{"formula": "o-Hf0.5Zr0.5O2(100) on a-SiO2", "case": "Zr atom (bonded to 7 O at 2.10 to 2.35 Å; 3.8 Å from the defect's centre; 1.3 Å into the orthorhombic Hf0.5Zr0.5O2 from the interface) at an O vacancy with added N (charge +5; 1.4 Å into the amorphous SiO2 from the interface) in a stack", "xc": "r²SCAN ΔSCF on HSE06 geometries", "remark": "atoms' shifts narrowly missed their lab check; one small model of the interface; the alloy is an ordered stand-in; includes a wider rearrangement of the stack; atoms move off their sites; a final state kept from drawing electrons into an empty level", "Zr 3d core-level shift relative to the same atom in the defect-free structure [eV]": 1.73}
{"formula": "m-zirconium oxide", "case": "vacancy-Ca pair (V_O–Ca_Zr), charge 0, on the O site with 3 Zr at 2.05 to 2.16 Å, atom: Zr with 6 O at 2.03 to 2.16 Å, 2.3 Å from the defect", "xc": "r²SCAN ΔSCF", "remark": "such values missed their lab check, which had only other elements", "Zr 3d core-level shift relative to the perfect crystal [eV]": 0.20, "initial-state component of the zirconium 3d XPS chemical shift, referenced to the defect-free host [eV]": 0.18, "screening contribution to the Zr 3d binding-energy shift with respect to the pristine crystal [eV]": 0.02}
{"formula": "zircon-type ZrSiO4", "case": "vacancy-P pair (V_O–P_Si), charge -3, atom: Zr with 7 O at 2.18 to 2.51 Å and 1 P at 2.40 Å, 2.4 Å from the defect", "xc": "r²SCAN ΔSCF", "remark": "such values missed their lab check, which had only other elements", "Zr 3d core-level shift relative to the perfect crystal [eV]": -2.75, "initial-state component of the zirconium 3d XPS chemical shift, referenced to the defect-free host [eV]": -1.91, "screening contribution to the Zr 3d binding-energy shift with respect to the pristine crystal [eV]": -0.84}
{"formula": "alpha-quartz SiO2", "sg": "P3221", "case": "Zr on Si's site next to interstitial Cu, charge +1, atom: Zr with 4 O at 1.91 to 2.00 Å, part of the defect", "xc": "r²SCAN ΔSCF", "remark": "such values missed their lab check, which had only other elements", "Zr 3d core-level binding energy shift relative to substitutional Zr on the Si site in charge state 0 [eV]": 1.02, "initial-state component of the Zr 3d XPS chemical shift, referenced to zirconium substituting for silicon in the 0 charge state [eV]": 1.27, "final-state component of the Zr 3d CLS (vs. Zr_Si with q = 0) [eV]": -0.25}
{"formula": "TiN(001)/a-ZrO2/TiN(001) stack with 5.2 extra O atoms per nm²", "case": "Zr atom (bonded to 5 O at 2.08 to 2.18 Å, 1 F at 2.24 Å and 1 N at 2.73 Å; bonded to the added F; 2.7 Å into the amorphous ZrO2 from the electrode's outer plane) at F on O's site (1.9 Å into the amorphous ZrO2 from the electrode's outer plane) in a stack", "xc": "LAK ΔSCF on r²SCAN geometries", "remark": "atoms' shifts narrowly missed their lab check; one small model of the interface; a final state screened by an electron from the metal, up to 1 eV under the poorly screened one; the shift's zero is unsure by a few tenths of an eV", "Zr 3d core-level shift relative to the mean binding energy 3 to 5.5 Å from the metal in defect-free amorphous ZrO2 [eV]": 0.29}
{"formula": "monoclinic HfO2", "sg": "P21/c", "case": "Sn on Hf's site next to Zr on Hf's site, charge -2, atom: Zr with 7 O at 1.98 to 2.28 Å, part of the defect", "xc": "r²SCAN ΔSCF", "remark": "such values missed their lab check, which had only other elements; less sure, as charge may have moved towards the hole", "Zr 3d core-level binding energy shift relative to substitutional Zr on the Hf site in charge state 0 [eV]": -0.94, "final-state component of the Zr 3d CLS (vs. Zr_Hf with q = 0) [eV]": -0.36}
{"formula": "alpha-aluminium oxide", "sg": "R-3c", "case": "Zr-Ge pair (Zr_Al–Ge_Al), charge 0, atom: Zr with 6 O at 2.05 to 2.14 Å and 1 Ge at 2.55 Å, part of the defect", "xc": "r²SCAN ΔSCF", "remark": "such values missed their lab check, which had only other elements", "Zr 3d core-level binding energy shift relative to substitutional Zr on the Al site in charge state +1 [eV]": -1.98, "initial-state component of the Zr 3d XPS chemical shift, referenced to zirconium substituting for aluminum in the +1 charge state [eV]": -1.55, "final-state component of the Zr 3d CLS (vs. Zr_Al with q = +1) [eV]": -0.43}
{"formula": "a-ZrO2/a-Al2O3 stack", "case": "Zr atom (bonded to 6 O at 2.08 to 2.22 Å and 1 H at 2.15 Å; bonded to the added H; 4.8 Å into the amorphous ZrO2 from the interface) at interstitial H (charge -1; 4.0 Å into the amorphous ZrO2 from the interface) in a stack", "xc": "r²SCAN ΔSCF on HSE06 geometries", "remark": "atoms' shifts narrowly missed their lab check; one small model of the interface; includes a wider rearrangement of the stack", "Zr 3d core-level shift relative to the same atom in the defect-free structure [eV]": -0.21}